We ran scalar-relativistic Hartree-Fock on an isolated neutral H–Li atom pair (lowest potential curve found, separated-atom asymptote set to zero) (remark: not checked against measurements) and found that its interaction energy (0.6 Å apart) is 13.08 eV, its interaction energy (0.7 Å apart) is 8.367 eV, its interaction energy (0.8 Å apart) is 5.078 eV, its interaction energy (0.9 Å apart) is 2.787 eV, its interaction energy (1 Å apart) is 1.206 eV and its interaction energy (1.1 Å apart) is 0.131 eV. When an isolated neutral He–Cd atom pair (lowest potential curve found, separated-atom asymptote set to zero) is calculated with scalar-relativistic LDA (remark: not checked against measurements), the interaction energy (2.2 Å apart) is 0.341 eV, the interaction energy (2.4 Å apart) is 0.173 eV, the interaction energy (2.6 Å apart) is 0.080 eV, the interaction energy (2.8 Å apart) is 0.031 eV, the interaction energy (3 Å apart) is 0.006 eV and the interaction energy (3.25 Å apart) is -0.007 eV. When an isolated pair of neutral S and Zr atoms (lowest electronic state found, relative to the separate atoms) is calculated with scalar-relativistic LDA (remark: not checked against measurements), the interaction energy (0.2 Å apart) is 11582.8 eV, the interaction energy (0.25 Å apart) is 7085.0 eV, the interaction energy (0.3 Å apart) is 4627.7 eV, the interaction energy (0.35 Å apart) is 3204.4 eV, the interaction energy (0.4 Å apart) is 2309.0 eV and the interaction energy (0.45 Å apart) is 1658.5 eV. We ran scalar-relativistic LDA on an isolated pair of neutral Zr and Os atoms (lowest electronic state found, relative to the separate atoms) (remark: not checked against measurements; lacks spin-orbit coupling, which matters here) and found that its interaction energy (1.8 Å apart) is -7.111 eV and its interaction energy (2 Å apart) is -8.652 eV. We ran scalar-relativistic PBE0 on an isolated neutral V–Cr atom pair (lowest potential curve found, separated-atom asymptote set to zero) (remark: not checked against measurements) and found that its interaction energy (0.2 Å apart) is 10323.7 eV, its interaction energy (0.25 Å apart) is 6372.6 eV, its interaction energy (0.3 Å apart) is 4082.3 eV, its interaction energy (0.35 Å apart) is 2730.2 eV, its interaction energy (0.4 Å apart) is 1907.8 eV and its interaction energy (0.45 Å apart) is 1387.2 eV. When an isolated neutral S–Sb atom pair (lowest potential curve found, separated-atom asymptote set to zero) is calculated with scalar-relativistic MP2 (remark: not checked against measurements), the interaction energy (0.4 Å apart) is 2771.4 eV, the interaction energy (0.45 Å apart) is 2008.7 eV, the interaction energy (0.5 Å apart) is 1499.2 eV, the interaction energy (0.6 Å apart) is 890.4 eV, the interaction energy (0.7 Å apart) is 533.6 eV and the interaction energy (0.8 Å apart) is 324.3 eV. We ran scalar-relativistic MP2 on an isolated neutral Ca–Kr atom pair (lowest potential curve found, separated-atom asymptote set to zero) (remark: not checked against measurements) and found that its interaction energy (0.9 Å apart) is 207.5 eV, its interaction energy (1 Å apart) is 140.1 eV, its interaction energy (1.2 Å apart) is 69.46 eV, its interaction energy (1.3 Å apart) is 49.29 eV, its interaction energy (1.4 Å apart) is 35.27 eV and its interaction energy (1.5 Å apart) is 25.39 eV. We ran scalar-relativistic Hartree-Fock on an isolated neutral Al–Zr atom pair (lowest potential curve found, separated-atom asymptote set to zero) (remark: not checked against measurements) and found that its interaction energy (1.1 Å apart) is 74.28 eV, its interaction energy (1.2 Å apart) is 50.22 eV, its interaction energy (1.3 Å apart) is 33.81 eV, its interaction energy (1.4 Å apart) is 22.92 eV, its interaction energy (1.5 Å apart) is 15.72 eV and its interaction energy (1.6 Å apart) is 10.95 eV. When an isolated neutral Si–Fe atom pair (lowest potential curve found, separated-atom asymptote set to zero) is calculated with scalar-relativistic LDA (remark: not checked against measurements), the interaction energy (1.1 Å apart) is 30.26 eV, the interaction energy (1.2 Å apart) is 18.08 eV, the interaction energy (1.3 Å apart) is 10.03 eV, the interaction energy (1.4 Å apart) is 4.775 eV, the interaction energy (1.5 Å apart) is 1.315 eV and the interaction energy (1.6 Å apart) is -0.995 eV. We ran scalar-relativistic r2SCAN on an isolated neutral H–Nb atom pair (lowest potential curve found, separated-atom asymptote set to zero) (remark: not checked against measurements) and found that its interaction energy (0.25 Å apart) is 542.3 eV, its interaction energy (0.3 Å apart) is 375.7 eV, its interaction energy (0.35 Å apart) is 271.6 eV, its interaction energy (0.4 Å apart) is 200.5 eV, its interaction energy (0.45 Å apart) is 149.1 eV and its interaction energy (0.5 Å apart) is 111.6 eV. We ran scalar-relativistic MP2 on an isolated neutral S–Ge atom pair (lowest potential curve found, separated-atom asymptote set to zero) (remark: not checked against measurements) and found that its interaction energy (1.1 Å apart) is 49.67 eV, its interaction energy (1.2 Å apart) is 30.53 eV, its interaction energy (1.3 Å apart) is 17.31 eV, its interaction energy (1.4 Å apart) is 8.352 eV, its interaction energy (1.5 Å apart) is 2.439 eV and its interaction energy (1.6 Å apart) is -1.339 eV. We ran scalar-relativistic PBE0 on an isolated neutral Y–Cs atom pair (lowest potential curve found, separated-atom asymptote set to zero) (remark: not checked against measurements) and found that its interaction energy (0.8 Å apart) is 631.7 eV, its interaction energy (0.9 Å apart) is 409.3 eV, its interaction energy (1 Å apart) is 277.1 eV, its interaction energy (1.1 Å apart) is 191.9 eV, its interaction energy (1.2 Å apart) is 134.3 eV and its interaction energy (1.3 Å apart) is 95.42 eV. We ran scalar-relativistic r2SCAN on an isolated pair of neutral N and Ni atoms (lowest electronic state found, relative to the separate atoms) (remark: not checked against measurements) and found that its interaction energy (0.9 Å apart) is 32.78 eV, its interaction energy (1 Å apart) is 17.57 eV, its interaction energy (1.1 Å apart) is 8.296 eV, its interaction energy (1.2 Å apart) is 2.745 eV, its interaction energy (1.3 Å apart) is -0.398 eV and its interaction energy (1.4 Å apart) is -2.010 eV. We ran scalar-relativistic CCSD(T) on an isolated neutral Si–Cu atom pair (lowest potential curve found, separated-atom asymptote set to zero) (remark: not checked against measurements) and found that its interaction energy (0.2 Å apart) is 7744.7 eV, its interaction energy (0.25 Å apart) is 4890.1 eV, its interaction energy (0.3 Å apart) is 3192.0 eV, its interaction energy (0.35 Å apart) is 2163.2 eV, its interaction energy (0.4 Å apart) is 1504.5 eV and its interaction energy (0.45 Å apart) is 1075.3 eV. We ran scalar-relativistic LDA on an isolated neutral Sc–Mn atom pair (lowest potential curve found, separated-atom asymptote set to zero) (remark: not checked against measurements) and found that its interaction energy (1.8 Å apart) is -2.978 eV and its interaction energy (2 Å apart) is -2.839 eV. When an isolated neutral Al–Ni atom pair (lowest potential curve found, separated-atom asymptote set to zero) is calculated with scalar-relativistic CCSD(T) (remark: not checked against measurements), the interaction energy (0.5 Å apart) is 719.8 eV, the interaction energy (0.6 Å apart) is 413.6 eV, the interaction energy (0.7 Å apart) is 249.2 eV, the interaction energy (0.8 Å apart) is 147.9 eV, the interaction energy (1 Å apart) is 51.73 eV and the interaction energy (1.1 Å apart) is 31.14 eV.